{"compound": "ZrN (zirconium(III) nitride)", "space_group": "No. 225", "system": "molybdenum atoms randomly occupying zirconium lattice sites, 12.0 defects per 100 lattice sites, i.e. 24% of the Zr sublattice", "method": "PBEsol", "typical Mo–Mo nearest-neighbor distance [Å]": 2.99, "typical distance d(Mo–Zr) to the closest Zr atom [Å]": 2.96, "typical distance d(Mo–N) to the closest N atom [Å]": 2.17, "typical Zr–Zr nearest-neighbor distance [Å]": 3.11, "typical distance d(Zr–N) to the closest N atom [Å]": 2.20, "typical N–N nearest-neighbor distance [Å]": 3.08}